Calculated properties

CuAg2C3N3S3 (Cm) / r²SCAN+D4 / mean high-frequency relative permittivity: 3.741 / n<sub>∞</sub> (orientational average): 1.934
Mg<sub>4</sub>S<sub>2</sub>SeTe (Pm, monoclinic) / r2SCAN meta-GGA / mean high-frequency relative permittivity: 4.272 / n<sub>∞</sub> (orientational average): 2.067
Ca4NPTe (Cmcm) / r²SCAN+D4 / mean high-frequency relative permittivity: 6.809 / n<sub>∞</sub> (orientational average): 2.610
calcium ferrite-type SrSc<sub>2</sub>O<sub>4</sub> / r²SCAN+D3(BJ)-ATM / mean high-frequency relative permittivity: 4.186 / n<sub>∞</sub> (orientational average): 2.046